Simulation summary

ScAl3O6 [P-3m1] / DFT-PBE (remark: doubtful) / CBM effective mass 1.94 mₑ
cubic MoAl2 [Fm-3m] / DFT-PBEsol (remark: doubtful) / magnetization M 0.2 Bohr magnetons per atom
trigonal PbSiGe2 [P3m1], (0001) in-plane biaxial strain of +0.75% / DFT (LDA) (remark: doubtful: it includes the strain energy of another functional's geometry) / ΔE vs. the undeformed cell 6.914 meV per atom
trigonal AlGa3Sb4 [P3m1], P = 6 GPa / r²SCAN0 / theoretical min. direct gap 1.918 eV